Compound & Space group & Case & Theory & Remark & E$_{b}$ to the dislocation (q = 0, E$_{b}$ > 0 attractive) [eV] & E$_{b}$ to the dislocation (q = +1, E$_{b}$ > 0 attractive) [eV] \\
\hline
carborundum & P6$_{3}$mc, #186 & Si on C's site at the C core of the basal 90° Shockley partial, 4H polytype, Burgers vector 1/3⟨1-100⟩, line along ⟨11-20⟩, glide plane (0001), core structure: glide set, with the double-period reconstruction, one defect per 12.3 Å of line & HSE06 on r²SCAN geometries & the same calculation in r2SCAN missed its lab check in Si & 3.05 & 3.59 \\